First-principles data

compound	space group	method	remark	effective mass of electrons [m_0]
Mg2GeO4	I4/mmm	DFT (r2SCAN)	-	0.31
triclinic C$_8$H$_9$BrN$_2$O$_3$	P-1	HSE06+D3	doubtful	4.06
orthorhombic GaS (gallium(II) sulfide)	Cmcm	HSE06+D3(BJ)	doubtful	0.53
monoclinic C$_6$H$_8$N$_2$O$_2$	P2$_1$/c	r2SCAN+D3(BJ)+SOC	-	2.63